DFT results

Q: What does WC give for hexagonal AsHf4N2Sn (P-6m2) (on the lattice of Hf4AuSnN2)?
A: The electronic DOS in a window of about ±0.2 eV centered on the Fermi energy is 0.402 states/eV per atom.

Q: What does vdW-DF-C09 give for stannite-type Cu2Se4SnZn (-2.4% uniaxial strain along [110])?
A: The strain-induced change in total energy is 2.508 meV atom⁻¹ and the uniaxial stress (+ tensile, − compressive) is -1.433 GPa.